The (10-1) surface of CdZn3O4 (space group P21) was studied in DFT (r2SCAN), where its γ_surf equals 1.1 J/m2.